DFT results

Formula  Symmetry  Case  Functional  Remark  Enthalpy of formation [eV per atom]
trigonal LuInCr2O8  P-3m1  -  HSE  doubtful: it includes the strain energy of another functional's geometry  -1.87
monoclinic TiSSe  C2  ordered C2 structure  GGA-PBEsol  -  -0.91
tetragonal Sc2IrCo  I41/amd  -  GGA-PBEsol  -  -0.69
rhombohedral MnNiS2  R-3m  -  GGA-PBEsol  -  -0.36
Nb4RuAlC2  P-6m2  -  r²SCAN  -  -0.54
orthorhombic Ni2AgRu4  Imm2  -  PET-OMat-S (machine-learned potential)  -  0.20
tetragonal ScTi4Mg5  P4/mmm  -  PET-OMat-S (machine-learned potential)  -  0.17
orthorhombic TaWCo6  Pmm2  -  GGA-PBEsol  -  -0.16
tetragonal Sr2RhCdN  P4/mmm  -  r²SCAN  -  -0.55
trigonal AlBNSb  P3m1  -  r²SCAN  -  -0.09
tetragonal Rh3Pt  I4/mmm  -  r²SCAN  doubtful: it includes the strain energy of another functional's geometry  -0.01
MoRh8  I4/mmm  -  PET-MAD-S 1.6 (machine-learned potential)  -  -0.13
tetragonal BaSr2CaMg4Co4Cd8  I4/mmm  -  r²SCAN  -  0.06
orthorhombic PbHg3SeTe3  Pmm2  -  PET-OMat-S+D3(BJ) (machine-learned potential)  -  -0.11
monoclinic As2TeSeBr2  Pm  -  GGA-PBEsol  doubtful: it includes the strain energy of another functional's geometry  -0.33
tetragonal RhCuAl2  P4/mmm  -  BEEF-vdW  -  -0.64
La4Cd4SiGe3  C2  -  PET-MAD-S 1.6 (machine-learned potential)  -  -0.60
rhombohedral Sc2SbS  R-3m  -  MACE-MPA-0 (machine-learned potential)  -  -1.36
orthorhombic Li3Ba2SrAsSb2  Amm2  -  GGA-PBEsol  -  -0.92
monoclinic C14H24Sn2  C2/m  -  r2SCAN+rVV10  -  -0.03
tetragonal Sr4Ir4Ga2PbGe  I4mm  -  r²SCAN  -  -0.54
tetragonal ordered Hf0.5Zr0.5In3  P4/mmm  -  GGA-PBEsol  -  -0.22
orthorhombic HfZrTaNbSn2  Aem2  -  GGA-PBEsol  -  -0.37
orthorhombic CdPbAs2  Amm2  -  LAK  doubtful: it includes the strain energy of another functional's geometry  -0.03
hexagonal GeAt2  P63mc  -  r2SCAN+rVV10  -  -0.43
tetragonal Ag3Hg2In3Se8  P-4  -  DFT-LDA  doubtful: it includes the strain energy of another functional's geometry  -0.29
trigonal V3WTi2C6  P-3m1  -  r²SCAN  -  -0.62
orthorhombic MgCuO2  Cmme  -  r²SCAN  -  -1.86
monoclinic SrO4  C2/c  -  SevenNet-l3i5 (machine-learned potential)  -  -1.09
Sc4TiAsTe2  P2/m  -  r²SCAN  not the ground state  -0.79
cubic MgV3N  Pm-3m  -  r²SCAN  -  -0.41
monoclinic Rb3KCu2Sb2  Pm  -  r²SCAN  -  -0.40